DFT results

crystal & case & method & remark & result \\
\hline
CO on GaN(10-10) with each top-layer Ga capped by one F and each top-layer N by one H & coverage 1.01 per nm², intact & r²SCAN+rVV10 & - & deformation energy of the surface 0.01 eV; deformation energy of the adsorbate 0.00 eV; interaction energy of the deformed adsorbate and surface -0.30 eV; nonlocal dispersion term of the adsorption energy -0.10 eV; zero-point energy change on adsorption 0.03 eV; highest harmonic wavenumber of the adsorbate 2219 cm-1 \\
ZnEt2 adsorbed on bare β-Si3N4(10-10) & coverage 0.76 per nm², intact & r²SCAN+rVV10 & at best metastable, as a reacted form is lower in r2SCAN+rVV10 & deformation energy of the surface 0.83 eV; deformation energy of the adsorbate 1.62 eV; interaction energy of the deformed adsorbate and surface -4.14 eV; nonlocal dispersion term of the adsorption energy -0.46 eV \\
ClF3 on Si(110) whose top Si atoms each carry one H & coverage 0.80 per nm², intact & r²SCAN+rVV10 & at best metastable, as a reacted form is lower in r2SCAN+rVV10 & deformation energy of the surface 0.04 eV; deformation energy of the adsorbate 0.06 eV; interaction energy of the deformed adsorbate and surface -0.46 eV; nonlocal dispersion term of the adsorption energy -0.16 eV; zero-point energy change on adsorption 0.00 eV; highest harmonic wavenumber of the adsorbate 627 cm-1 \\